First-principles data

| compound | case | theory | remark | enthalpy at 298 K with respect to the infinitely separated reactants [kJ mol⁻¹] |
|---|---|---|---|---|
| reactant complex of the gas-phase ligand exchange Rh(C2H4)2Cp + AlH3 → RhH(C2H4)2 + AlH2Cp | 2S+1 = 1 | r²SCAN-D4//ωB97X-D3(BJ) | not checked against measurements | -67.3 |
| ligand-exchange intermediate for TiI4(g) + BH3(g) → TiHI3(g) + BH2I(g) | spin multiplicity 1, containing both the breaking and the forming bonds | r²SCAN-D4//ωB97X-D3(BJ) | not checked against measurements | -73.2 |
| product complex of the gas-phase reaction Ti(N(CH3)2)4 + Si(NH2)4 → Ti(NHSi(NH2)3)(N(CH3)2)3 + HN(CH3)2 | singlet; second reactant: a molecular model of an amino group; surface modeled: silicon nitride | PW6B95-D3(BJ)//ωB97X-D3(BJ) | not checked against measurements | -45.0 |
| the product complex of the gas-phase ligand exchange Rh(CH2CHCH2)3 + SiH(CH3)3 → RhH(CH2CHCH2)2 + Si(CH2CHCH2)(CH3)3 | singlet | PBE0-D3(BJ)//ωB97X-D3(BJ) | not checked against measurements | -28.1 |